Simulation summary

Formula, System, Method, Remark, Result
InGaZnO4 in the amorphous phase, "O atom (neighbours Ga at 1.88 Å (which has 4 O), Zn at 1.94 Å (4 O), In at 2.09 Å (4 O), Zn at 2.44 Å (5 O); 3.27 Å from the defect) at interstitial H (charge -1; as H on metal; nearest metals In at 1.8 Å, In at 2.0 Å, Ga at 2.7 Å, Zn at 2.7 Å and Zn at 3.0 Å)", HSE06 ΔSCF on r2SCAN geometries, "not checked against measurements; a learned potential made the glass; usually not the lowest form at this charge; includes a lasting rearrangement of the glass; without the cell's charged background, about 0.2 eV higher per unit of positive charge", O 1s BE shift vs. mean O BE of the defect-free film 0.21 eV
α-cristobalite SiO2(101) with 4.9 single silanols per nm², "O atom (in Cl3H2HfO3Ti; bonded to H and Hf; accepting an H bond from O) of the adsorbed product of the step Hf-O-H* + TiCl4 → Hf-O-TiCl3* + HCl (earlier: HfCl4 binds at O-H and loses Cl as HCl, then H2O replaces the grafted group's Cl with OH, releasing HCl (three times)), coverage 0.61 per nm²", r2SCAN ΔSCF on r2SCAN+rVV10 geometries, not checked against measurements; the product may have lower forms, "O 1s binding energy shift relative to O bonded to 2 H in gas-phase H2O -1.71 eV; O 1s binding-energy shift excluding final-state relaxation, relative to O coordinated to 2 H in gaseous H2O 0.89 eV; electronic relaxation part of the oxygen 1s XPS shift, referenced to O attached to 2 H in H2O vapour -2.60 eV"